Calculated properties

HSE06 predicts that tetragonal In2Pd9Sb [P4/mmm] has a near-Fermi-level density of states (DOS, window half-width ≈ 0.4 eV) of 0.364 states/eV per atom.